Computed values

* monoclinic hafnium dioxide, Mg_{Hf}-S_{O} pair, charge 0, on the O site with 3 Hf at 2.04 to 2.14 Å, atom: Mg with 6 O at 1.96 to 2.39 Å and 1 S at 2.66 Å, part of the defect: HSE06 ΔSCF on r2SCAN geometries (remark: such values missed their lab check, which had only other elements; the frozen core may make Mg's shifts 10 to 20% too large) Mg 2p core-level binding energy shift relative to substitutional Mg on the Hf site in charge state -2 0.81 eV
* carbon (#227), Mg_{C}-Mg_{C} pair, charge -2, atom: Mg with 6 C at 1.94 to 2.29 Å and 1 Mg at 2.12 Å, part of the defect: PBEsol ΔSCF on r2SCAN geometries (remark: such values missed their lab check, which had only other elements; one k-point can split like atoms by about 0.3 eV; the frozen core may make Mg's shifts 10 to 20% too large) Mg 2p core-level binding energy shift relative to substitutional Mg on the C site in charge state -2 1.04 eV
* alpha-aluminium oxide, Mg_{Al}-N_{O} pair, charge +2, atom: Mg with 5 O at 1.87 to 2.13 Å and 1 N at 2.13 Å, part of the defect: HSE06 ΔSCF on r2SCAN geometries (remark: such values missed their lab check, which had only other elements; the frozen core may make Mg's shifts 10 to 20% too large) Mg 2p core-level binding energy shift relative to substitutional Mg on the Al site in charge state -1 1.81 eV
* Cu2O (Pn-3m), Mg on Cu's site next to a vacancy of O, charge -1, atom: Mg with 4 O at 1.90 to 2.06 Å, part of the defect: HSE06 ΔSCF on r2SCAN geometries (remark: such values missed their lab check, which had only other elements; the frozen core may make Mg's shifts 10 to 20% too large) Mg 2p core-level binding energy shift relative to substitutional Mg on the Cu site in charge state +1 -2.07 eV
* magnesium monoxide, point defect Na_{Mg}, charge -1, atom: Mg with 6 O at 2.00 to 2.11 Å, 4.2 Å from the defect: PBEsol ΔSCF on r2SCAN geometries (remark: such values missed their lab check, which had only other elements; the frozen core may make Mg's shifts 10 to 20% too large) Mg 2p core-level binding energy shift from the defect-free crystal -0.53 eV
* 4H-carborundum, Mg_{Si}-Oᵢ pair, 4H polytype, charge 0, on the C site with 4 Si at 1.88 to 1.90 Å and the Si site with 4 C at 1.88 to 1.89 Å, atom: Mg with 1 O at 1.97 Å and 4 C at 2.03 to 2.41 Å, part of the defect: HSE06 ΔSCF on r2SCAN geometries (remark: such values missed their lab check, which had only other elements; the frozen core may make Mg's shifts 10 to 20% too large) Mg 2p core-level binding energy shift relative to substitutional Mg on the Si site in charge state -2 1.68 eV
* gallium monoarsenide, Mg_{Ga}-O_{As} pair, charge -2, atom: Mg with 1 O at 1.99 Å, 3 As at 2.69 to 2.74 Å and 1 Ga at 2.87 Å, part of the defect: PBEsol ΔSCF on r2SCAN geometries (remark: such values missed their lab check, which had only other elements; one k-point can split like atoms by about 0.3 eV; the frozen core may make Mg's shifts 10 to 20% too large) Mg 2p core-level binding energy shift relative to substitutional Mg on the Ga site in charge state -1 0.37 eV
* gallium mononitride, Mg_{Ga}-Sn_{Ga} pair, charge 0, atom: Mg with 4 N at 2.01 to 2.06 Å, part of the defect: PBEsol ΔSCF on r2SCAN geometries (remark: such values missed their lab check, which had only other elements; the frozen core may make Mg's shifts 10 to 20% too large) Mg 2p core-level binding energy shift relative to substitutional Mg on the Ga site in charge state -1 0.43 eV
* monoclinic zirconium oxide, Mg_{Zr}-Ti_{Zr} pair, charge 0, atom: Mg with 7 O at 2.02 to 2.38 Å, part of the defect: HSE06 ΔSCF on r2SCAN geometries (remark: such values missed their lab check, which had only other elements; the frozen core may make Mg's shifts 10 to 20% too large) Mg 2p core-level binding energy shift relative to substitutional Mg on the Zr site in charge state -2 0.70 eV
* gallium monophosphide, Mg_{Ga}-Te_{P} pair, charge 0, atom: Mg with 3 P at 2.43 Å and 1 Te at 2.72 Å, part of the defect: PBEsol ΔSCF on r2SCAN geometries (remark: such values missed their lab check, which had only other elements; one k-point can split like atoms by about 0.3 eV; the frozen core may make Mg's shifts 10 to 20% too large) Mg 2p core-level binding energy shift relative to substitutional Mg on the Ga site in charge state -1 0.50 eV